crystal & space group & case & method & average nearest-neighbor distance [angstrom] & shortest bond length from S to its first coordination sphere [angstrom] & maximum distance from S to its first-shell neighbors [angstrom] \\
\hline
Cu3CS4 & I-42m, No. 121 & ε = +1% along [001], all other strain components zero & r2SCAN meta-GGA & 2.018 & 1.865 & 1.865 \\